Calculated properties

Formula	Space group	experimental value	Method	Remark	Result
CdI2-type Cl2V	P-3m1	formation enthalpy -110 kcal/mol, or -1.59 eV/atom (CdI2 type, 298 K)	RPBE	it relaxed far from the starting structure	heat of formation -1.19 eV atom⁻¹
Mn4Nb2O9	P-3c1	-	HSE06+D3	D3 may have made this false	high-frequency dielectric constant 4.64